Computed values

## Ga$_{3}$Ho (P6$_{3}$/mmc, hexagonal)
r²SCAN results
shear modulus: 54.0 GPa
Young's modulus: 132 GPa
Poisson ratio: 0.22
density: 8.32 g/cm³
hydrostatic bulk modulus: 78.6 GPa
universal anisotropy index: 0.07
measured: Ga3Ho (δ, β-PuAl3 type, P63/mmc): density 8.26 g/cm³ (X-ray diffraction)

## CsLiPaCl6 (P-31c)
r²SCAN+rVV10 results
calculated least direct gap: 1.35 eV
calculated band gap with spin-orbit coupling: 1.07 eV

## Sn$_{3}$ZnRh$_{4}$Ca$_{2}$ (P$\bar{4}$m2, tetragonal)
r²SCAN results
states at the Fermi level: 0.43 per eV per atom

## Cu$_{4}$PdLa$_{2}$Ge$_{3}$ (P$\bar{4}$m2, tetragonal)
r²SCAN results
mean Bader charge (La): 1.57 e
mean Bader charge (Pd): -0.61 e
mean Bader charge (Cu): -0.22 e
mean Bader charge (Ge): -0.56 e

## IrTmGe (Pnma, orthorhombic)
r²SCAN results
elastic constant (C44): 90.7 GPa
elastic constant (C55): 79.3 GPa
elastic constant (C66): 78.6 GPa

## IrCaSi$_{2}$ (Cmcm, orthorhombic)
r²SCAN results
permittivity at 633 nm (ε1): -3.3
permittivity at 633 nm (ε2): 9.9

## In$_{2}$YK$_{3}$O$_{6}$ (C2/m, monoclinic)
r²SCAN results
hole mass (at 5° from a): 2.6 m_e
hole mass (along b): 3.2 m_e
hole mass (at 5° from the normal to the ab plane): 17 m_e

## C22H18N4O2 (P-1)
r²SCAN+rVV10 results
field gradient Vzz (O): 14.8 ×10²¹ V/m²
field gradient's asymmetry (O): 0.69
quadrupole coupling size (O): 9.14 MHz
highest NQR line (O): 2.55 MHz

## B2 PdZr
r²SCAN results
colour CIELAB (L*): 83
colour CIELAB (a*): 1
colour CIELAB (b*): 47
colour CIELAB (C*): 47

## Ti$_{12}$Bi$_{15}$CaO$_{48}$ (P1, triclinic)
r²SCAN results
electron mass (at 8° from [110]): 3.1 m_e
electron mass (at 29° from [1−10]): 5.8 m_e

## LiScSe2 (R-3m)
r²SCAN results
energy above hull: 0.0 meV/atom
cohesive energy: 4.50 eV/atom
density: 4.22 g/cm³

## AgLiCs$_{2}$Se$_{2}$ (Ibam, orthorhombic)
r²SCAN+rVV10 results
mean Bader charge (Cs): 0.73 e
mean Bader charge (Li): 0.88 e
mean Bader charge (Ag): 0.22 e
mean Bader charge (Se): -1.28 e

## GaZn$_{5}$Sr$_{2}$ (Cmcm, orthorhombic)
r²SCAN results
states at the Fermi level: 0.56 per eV per atom

## SnFeSr$_{2}$O$_{6}$ (P4/mmm, tetragonal)
r²SCAN+U results
permittivity at 633 nm (ε1): 2.9
permittivity at 633 nm (ε2): 1.8

## Ga$_{7}$PdLa$_{2}$ (P$\bar{4}$m2, tetragonal)
r²SCAN results
interband ε2 (3 eV): 15
interband ε2 (5 eV): 8.6

## Y$_{5}$As$_{4}$Te (C2/m, monoclinic)
r²SCAN+rVV10 results
electrons per atom (filled shells, Y 4d): 2.0
electrons per atom (filled shells, As 4s): 1.5
band centre from the Fermi level (filled shells, As 4s): -11.05 eV
electrons per atom (filled shells, As 4p): 4.0
band centre from the Fermi level (filled shells, As 4p): -2.96 eV
electrons per atom (filled shells, Te 5s): 1.6